Calculated properties

IrAl in Pm-3m, randomly placed interstitial N atoms, 11.8 per 100 lattice sites, begun on the site that a DFT search chose by DFT (PBEsol) (remark: the interstitials may not be on their most stable site; many interstitials left their starting site; not fully relaxed) -> energy shift per interstitial if initialised instead on the learned-potential site -0.03 eV